DFT results

| Crystal | Symmetry | System | Functional | Remark | Result |
|---|---|---|---|---|---|
| RuPtCuAl | Pmmm | - | GGA-PBEsol | without LO-TO splitting | highest phonon wavenumber at q = 0 (without LO–TO splitting) 324 cm-1 |
| CdAlSbSe | R3m | - | GGA-PBEsol | - | lowest optical-branch frequency at the BZ center (negative for an imaginary mode) 41.32 cm-1 |
| Al5Ga2P4Sb3 | R3m, no. 160 | +3% equibiaxial strain in (11-20) | r²SCAN | - | cell volume per atom 25.1 Å^3/atom |
| MgHfZn4 | P6/mmm | - | HSE | - | DOS near E_F (about ±0.2 eV) 0.241 states/eV per atom |